Computed values

formula  space group  case  theory  remark  result
Hg2Zn  P-3m1, #164  -  mTASK  doubtful  average Fermi velocity 13.33 10⁵ m/s
LaScS2  R3m, #160  fixed LaYS2 cell  rSCAN  doubtful  average Fermi velocity 2.990 10⁵ m/s
BaSr2Zn  P4mm, #99  -  OFR2  doubtful  average Fermi velocity 2.753 10⁵ m/s
YAu  P63/mmc, #194  -  PBEsol  doubtful  average Fermi velocity 4.936 10⁵ m/s
GeCu  P63/mmc  -  TM  doubtful  average Fermi velocity 10.07 10⁵ m/s
GaAg3  Pm-3m  -  HSE06  doubtful  average Fermi velocity 12.86 10⁵ m/s
ZrGa2Al  P4/mmm, #123  -  HSE06  doubtful  average Fermi velocity 7.634 10⁵ m/s
RuPb  Pm-3m, #221  -  r²SCAN  -  average Fermi velocity 5.801 10⁵ m/s
Ti2C  P-3m1, #164  -  AM05  doubtful  average Fermi velocity 2.457 10⁵ m/s
Ni2CuGa  P4/mmm  +4.5% shear strain between [110] and [001]  r2SCAN+SOC  doubtful  average Fermi velocity 3.942 10⁵ m/s
BaIr2Cd  R-3m, #166  -  LDA  doubtful  average Fermi velocity 2.967 10⁵ m/s
Lu2PtPd  Fm-3m, #225  -  OFR2  doubtful  average Fermi velocity 7.508 10⁵ m/s
CdNbNi2  P4/mmm  -  HSE06  doubtful  average Fermi velocity 4.777 10⁵ m/s
Mg2In  I4/mmm, #139  -  r²SCAN  -  average Fermi velocity 11.97 10⁵ m/s; unscreened plasma energy averaged over polarisation directions 8.681 eV; Drude plasma frequency for light polarized in the basal plane 8.951 eV; intraband plasma frequency ωp (E ∥ c) 8.113 eV; direction-averaged ρλ 8.985 10⁻¹⁶ Ω m²; (ρλ)_ab 8.609 10⁻¹⁶ Ω m²
Ti2Rh  I4/mmm, #139  (001) biaxial strain, ε∥ = -3.6%, ε⊥ = 0  r²SCAN  -  average Fermi velocity 5.103 10⁵ m/s; strain energy per atom 56.46 meV per atom; mean biaxial stress (tension positive) -17.89 GPa
Hf3Ag  P4/mmm  -  LAK  doubtful  average Fermi velocity 2.480 10⁵ m/s
Zn3Cd  R-3m, #166  fixed Zn3In cell  HSE06  doubtful  average Fermi velocity 10.79 10⁵ m/s
LaPt2Sn  R-3m, #166  -  WC+SOC  doubtful  average Fermi velocity 6.019 10⁵ m/s
MgZr3  Pm-3m, #221  -  HISS+SOC  doubtful  average Fermi velocity 1.945 10⁵ m/s
LaIrNi  P-6m2  -  BLYP  -  average Fermi velocity 1.628 10⁵ m/s
Sr2AgMg  P4/mmm, #123  fixed Sr2AgZn cell  LDA  doubtful  average Fermi velocity 4.438 10⁵ m/s
BaAgCuZn  R3m, #160  -  AM05  doubtful  average Fermi velocity 5.776 10⁵ m/s
L12-ordered Pt3Cu  -  -  rSCAN  doubtful  average Fermi velocity 4.214 10⁵ m/s
Ag2AlSn  P4/mmm, #123  -  PBEsol  doubtful  average Fermi velocity 10.88 10⁵ m/s
ZnSi  P21/m, #11  -  r²SCAN  doubtful  average Fermi velocity 7.924 10⁵ m/s
InAg2Sb  Pmmm  -  PBEsol+SOC  doubtful  average Fermi velocity 8.216 10⁵ m/s
CaAg2In  Fm-3m  -  TM  doubtful  average Fermi velocity 7.784 10⁵ m/s
Au2CdZn  P4/mmm, #123  -  HSE06  doubtful  average Fermi velocity 13.47 10⁵ m/s
AuIn  I41/amd, #141  -  HISS  doubtful  average Fermi velocity 12.69 10⁵ m/s
ZnMg  R-3m, #166  -  PBEsol  doubtful  average Fermi velocity 8.727 10⁵ m/s
MgGa2Ge  P4/mmm, #123  -  HSE06  doubtful  average Fermi velocity 9.134 10⁵ m/s
BaAu3  R-3m, #166  -  HSEsol  doubtful  average Fermi velocity 8.299 10⁵ m/s